## In3AlP2As2 [#5]
LDA results
volume: 24.9 Å3/atom

## Na9Si4 [#63]
PBEsol results
density of electronic states g(E) within roughly 0.4 eV on either side of the Fermi level: 0.272 states/eV per atom

## CoSb6S2 [#189]
LDA results
remark: without LO-TO splitting
highest Γ-point phonon frequency: 192 cm-1

## KLiAu2S2 [#38], (001) in-plane biaxial strain of -0.8%
GW (G₀W₀@PBE) results
computed E_g^dir: 3.113 eV